DFT results

When an O atom (bonded to 2 In, 1 Ga and 1 Zn; 3.70 Å from the defect) at an O vacancy (charge 0; the missing O was bonded to 2 In and 1 Ga; nearest metals In at 2.4 Å, In at 2.5 Å, Ga at 3.1 Å, Ga at 3.4 Å and In at 3.5 Å) in low-density a-InGaZnO$_4$ model with ρ = 5.24 g·cm⁻³ is calculated with r²SCAN (remark: not checked against measurements; a learned potential made the glass; with the core hole its sign may differ), the O 1s BE shift (initial state only) vs. mean O BE of the defect-free film is 0.53 eV and the initial-state O 1s core-level binding energy shift relative to the same atom in the defect-free structure is 0.01 eV. We ran r²SCAN on an O atom (bonded to 1 In and 3 Zn; 3.90 Å from the defect) at interstitial H (charge -1; as a hydroxyl; nearest metals Ga at 2.4 Å, Zn at 2.6 Å, In at 2.7 Å, In at 2.7 Å and Zn at 3.0 Å) in amorphous 1:3:6 indium-gallium-zinc oxide (remark: not checked against measurements; a learned potential made the glass; metals trap two of the electrons, and in HSE06 such forms are almost never as stable as charge +1; without the cell's charged background, about 0.2 eV higher per unit of positive charge; with the core hole its sign may differ) and found that its O 1s BE shift (initial state only) vs. mean O BE of the defect-free film is 0.26 eV and its initial-state O 1s core-level binding energy shift relative to the same atom in the defect-free structure is 0.12 eV. When an O atom (bonded to 3 Ga; 2.63 Å from the defect) at an O vacancy holding one H (charge -1; as H on metal; the missing O was bonded to 3 Ga; nearest metals Ga at 1.6 Å, In at 1.8 Å, Ga at 2.1 Å, Ga at 3.1 Å and Ga at 3.4 Å) in non-crystalline In-Ga oxide of metal composition In:Ga = 1:5 is calculated with r²SCAN (remark: not checked against measurements; a learned potential made the glass; metals trap two of the electrons, and in HSE06 such forms are almost never as stable as charge +1; without the cell's charged background, about 0.2 eV higher per unit of positive charge; with the core hole its sign may differ), the O 1s BE shift (initial state only) vs. mean O BE of the defect-free film is 0.10 eV and the initial-state O 1s core-level binding energy shift relative to the same atom in the defect-free structure is 0.06 eV. We ran r²SCAN on an O atom (bonded to 1 Ga and 2 Zn; 3.28 Å from the defect) at interstitial H (charge -1; as a hydroxyl; nearest metals In at 2.4 Å, In at 2.6 Å, Zn at 2.6 Å, In at 2.6 Å and In at 3.3 Å) in amorphous In-Ga-Zn oxide (In:Ga:Zn = 2:1:1) (remark: not checked against measurements; a learned potential made the glass; it may ionize in a larger cell; metals trap two of the electrons, and in HSE06 such forms are almost never as stable as charge +1; without the cell's charged background, about 0.2 eV higher per unit of positive charge; with the core hole its sign may differ) and found that its O 1s BE shift (initial state only) vs. mean O BE of the defect-free film is 0.09 eV and its initial-state O 1s core-level binding energy shift relative to the same atom in the defect-free structure is -0.09 eV. We ran r²SCAN on an O atom (bonded to 3 In and 1 Ga; 3.20 Å from the defect) at an O vacancy (charge +2; the missing O was bonded to 3 In and 1 Ga; nearest metals In at 2.4 Å, In at 2.4 Å, In at 2.7 Å, Ga at 3.0 Å and Ga at 3.5 Å) in non-crystalline In-Ga oxide of metal composition In:Ga = 3:1 (remark: not checked against measurements; a learned potential made the glass; includes a lasting rearrangement of the glass; without the cell's charged background, about 0.2 eV higher per unit of positive charge; with the core hole its sign may differ) and found that its O 1s BE shift (initial state only) vs. mean O BE of the defect-free film is 0.11 eV and its initial-state O 1s core-level binding energy shift relative to the same atom in the defect-free structure is -0.20 eV. When an O atom (bonded to 2 Ga and 1 Zn; 3.22 Å from the defect) at interstitial H (charge -1; as a hydroxyl; nearest metals Ga at 2.4 Å, Zn at 2.7 Å, Ga at 2.9 Å, In at 3.1 Å and In at 3.2 Å) in amorphous In-Ga-Zn oxide (In:Ga:Zn = 1:3:2) is calculated with r²SCAN (remark: not checked against measurements; a learned potential made the glass; metals trap two of the electrons, and in HSE06 such forms are almost never as stable as charge +1; includes a lasting rearrangement of the glass; without the cell's charged background, about 0.2 eV higher per unit of positive charge; with the core hole its sign may differ), the O 1s BE shift (initial state only) vs. mean O BE of the defect-free film is 0.06 eV and the initial-state O 1s core-level binding energy shift relative to the same atom in the defect-free structure is -0.30 eV. When an O atom (bonded to 2 In and 2 Zn; to 2 In and 1 Zn without the defect; 3.58 Å from the defect) at interstitial H (charge -1; as a hydroxyl; nearest metals In at 2.4 Å, In at 2.5 Å, Ga at 2.6 Å, Zn at 2.7 Å and Zn at 2.8 Å) in amorphous 3:1:2 indium-gallium-zinc oxide is calculated with r²SCAN (remark: not checked against measurements; a learned potential made the glass; metals trap two of the electrons, and in HSE06 such forms are almost never as stable as charge +1; without the cell's charged background, about 0.2 eV higher per unit of positive charge; with the core hole its sign may differ), the O 1s BE shift (initial state only) vs. mean O BE of the defect-free film is -0.21 eV and the initial-state O 1s core-level binding energy shift relative to the same atom in the defect-free structure is 0.23 eV. We ran r²SCAN on an O atom (neighbours In at 2.07 Å (which has 5 O), In at 2.12 Å (6 O), In at 2.14 Å (6 O)) in amorphous 4:2:3 indium-gallium-zinc oxide (quenched, defect-free, sample ID 3) (remark: not checked against measurements; a learned potential made the glass) and found that its O 1s BE shift (initial state only) vs. mean O BE of the defect-free film is -0.45 eV. When an O atom (bonded to 2 In and 1 Ga; 3.86 Å from the defect) at interstitial H (charge +1; as a hydroxyl; nearest metals In at 2.4 Å, In at 2.8 Å, In at 2.8 Å, In at 2.9 Å and Ga at 3.0 Å) in amorphous 4:1:1 indium-gallium-zinc oxide is calculated with r²SCAN (remark: not checked against measurements; a learned potential made the glass; without the cell's charged background, about 0.2 eV higher per unit of positive charge; with the core hole its sign may differ), the O 1s BE shift (initial state only) vs. mean O BE of the defect-free film is -0.09 eV and the initial-state O 1s core-level binding energy shift relative to the same atom in the defect-free structure is -0.05 eV. We ran r²SCAN on an O atom (bonded to 2 In and 2 Zn; 3.87 Å from the defect) at interstitial H (charge +1; as a hydroxyl; nearest metals Zn at 2.6 Å, In at 2.7 Å, In at 2.7 Å, In at 2.9 Å and Zn at 2.9 Å) in amorphous 5:1:6 indium-gallium-zinc oxide (remark: not checked against measurements; a learned potential made the glass; without the cell's charged background, about 0.2 eV higher per unit of positive charge; with the core hole its sign may differ) and found that its O 1s BE shift (initial state only) vs. mean O BE of the defect-free film is 0.10 eV and its initial-state O 1s core-level binding energy shift relative to the same atom in the defect-free structure is 0.08 eV. When an O atom (neighbours Ga at 1.81 Å (which has 4 O), Zn at 2.00 Å (5 O), In at 2.15 Å (6 O), In at 2.51 Å (6 O)) in amorphous 2:2:1 indium-gallium-zinc oxide (quenched, defect-free, sample ID 8) is calculated with r²SCAN (remark: not checked against measurements; a learned potential made the glass), the O 1s BE shift (initial state only) vs. mean O BE of the defect-free film is -0.13 eV. When an O atom (bonded to 2 In and 2 Zn; to 2 In and 1 Zn without the defect; 3.56 Å from the defect) at an O vacancy (charge 0; the missing O was bonded to 2 In and 1 Zn; nearest metals In at 1.7 Å, Zn at 1.8 Å, In at 1.9 Å, In at 3.3 Å and Zn at 3.3 Å) in amorphous In-Ga-Zn oxide (In:Ga:Zn = 3:1:1) is calculated with r²SCAN (remark: not checked against measurements; a learned potential made the glass; it may ionize in a larger cell; includes a lasting rearrangement of the glass; with the core hole its sign may differ), the O 1s BE shift (initial state only) vs. mean O BE of the defect-free film is 0.10 eV and the initial-state O 1s core-level binding energy shift relative to the same atom in the defect-free structure is 0.28 eV. We ran r²SCAN on an O atom (bonded to 1 Ga and 3 Zn; 2.58 Å from the defect) at an O vacancy holding two H (charge 0; as two H on metals; the missing O was bonded to 1 Ga and 3 Zn; nearest metals Zn at 1.6 Å, Ga at 1.9 Å, Zn at 1.9 Å, Zn at 3.0 Å and Zn at 3.2 Å) in non-crystalline Ga-Zn oxide of metal composition Ga:Zn = 1:2 (remark: not checked against measurements; a learned potential made the glass; with the core hole its sign may differ) and found that its O 1s BE shift (initial state only) vs. mean O BE of the defect-free film is 0.39 eV and its initial-state O 1s core-level binding energy shift relative to the same atom in the defect-free structure is 0.21 eV. When an O atom (bonded to 3 In; 2.66 Å from the defect) at an O vacancy (charge 0; the missing O was bonded to 2 In and 2 Zn; nearest metals Zn at 1.6 Å, In at 2.0 Å, Zn at 2.1 Å, In at 2.3 Å and Zn at 3.4 Å) in non-crystalline In-Zn oxide of metal composition In:Zn = 1:1 is calculated with r²SCAN (remark: not checked against measurements; a learned potential made the glass; it may ionize in a larger cell; with the core hole its sign may differ), the O 1s BE shift (initial state only) vs. mean O BE of the defect-free film is -0.09 eV and the initial-state O 1s core-level binding energy shift relative to the same atom in the defect-free structure is 0.25 eV. We ran r²SCAN on an O atom (neighbours In at 2.12 Å (which has 6 O), In at 2.14 Å (6 O), In at 2.20 Å (5 O), In at 2.25 Å (6 O); 2.53 Å from the defect) at interstitial H (charge -1; as H on metal; nearest metals In at 1.9 Å, In at 1.9 Å, In at 2.5 Å, In at 2.8 Å and Zn at 3.3 Å) in amorphous 5:1:3 indium-gallium-zinc oxide (remark: not checked against measurements; a learned potential made the glass; usually not the lowest form at this charge; without the cell's charged background, about 0.2 eV higher per unit of positive charge; with the core hole its sign may differ) and found that its O 1s BE shift (initial state only) vs. mean O BE of the defect-free film is -0.69 eV and its initial-state O 1s core-level binding energy shift relative to the same atom in the defect-free structure is -0.45 eV.